TlGaO$_2$(010) surface (Ima2), 4.0 Å thick film
functional: HSE
electron affinity (EA): 2.74 eV

Ta$_3$VPt$_4$ (Fmm2)
functional: MS0
magnetic moment per atom: 0.12 μB per atom